DFT results

| crystal | system | functional | remark | ¹⁷O quadrupolar coupling constant C_Q [MHz] |
|---|---|---|---|---|
| a-InGaZnO4 (low density, 5.24 g/cc) | O atom (bonded to 2 In, 1 Ga and 1 Zn at 1.93 to 2.22 Å), quenched, defect-free, sample ID 5 | LAK on r²SCAN geometries | such values missed their lab check; a learned potential made the glass | 2.62 |